Computed values

Sc<sub>3</sub>Pt<sub>2</sub>In<sub>3</sub> [P-62m] by r²SCAN → calculated energy band gap 0.00 eV
Re<sub>4</sub>Os<sub>5</sub>B [P-6m2] by LDA → mass density 21.47 g/cm^3, energy relative to competing phases 32 meV atom⁻¹, density of states at the Fermi energy 0.56 per eV per atom
NaAg<sub>2</sub>Cu<sub>2</sub>Fe<sub>5</sub>Se<sub>10</sub> [P2] by r²SCAN → calculated energy band gap 0.65 eV
Mn<sub>2</sub>WSi [Fm-3m], (110) facet, non-spin-polarized by r²SCAN → WF 4.77 eV
BiPtIr<sub>2</sub>O<sub>6</sub> [Cmmm] by r²SCAN → volume per atom 12.2 A^3/atom
FeMoF<sub>6</sub> [P2/c] by HSE06 → calculated minimum direct band gap 1.32 eV, mass density 2.92 g/cm^3, energy relative to competing phases 19 meV atom⁻¹
CaMoO<sub>3</sub> [Pbcm] by vdW-DF3-opt2 → ΔH<sub>f</sub> -2.59 eV atom⁻¹ [experiment: CaMoO3 (Pnma): formation enthalpy = -296 kcal/mol (298 K)]
CaAl2TaS6 [P-1] by r²SCAN+rVV10 → volume per atom 21.8 A^3/atom
CuHfO<sub>3</sub> [P6<sub>3</sub>mc] by r²SCAN+U → magnetization M 0.00 μB/atom
YInN<sub>2</sub> [R3m] by r²SCAN → ΔH<sub>f</sub> -0.96 eV atom⁻¹
Ta<sub>11</sub>Te<sub>4</sub> [P2/m], non-spin-polarized by r²SCAN → ΔH<sub>f</sub> -0.14 eV atom⁻¹
Ti<sub>4</sub>Mn<sub>4</sub>H [I4/mmm] by r²SCAN → magnetization M 0.49 μB/atom
NbRuIn<sub>2</sub>Sn<sub>3</sub> [Cm] by r²SCAN → mass density 8.31 g/cm^3, energy relative to competing phases 75 meV atom⁻¹, cohesive energy per atom 4.00 eV atom⁻¹, density of states at the Fermi energy 0.50 per eV per atom
Li8FeCo7Ge8 [P-4m2] by r²SCAN → volume per atom 14.6 A^3/atom
BeGeW<sub>2</sub>Te<sub>6</sub> [P-1] by r²SCAN+rVV10 → mass density 7.43 g/cm^3, energy relative to competing phases 33 meV atom⁻¹, cohesive energy per atom 4.12 eV atom⁻¹, density of states at the Fermi energy 0.08 per eV per atom
Rb2TiNbSe4 [P3m1] by r²SCAN+rVV10 → mass density 5.38 g/cm^3, energy relative to competing phases 84 meV atom⁻¹, cohesive energy per atom 4.29 eV atom⁻¹, density of states at the Fermi energy 0.12 per eV per atom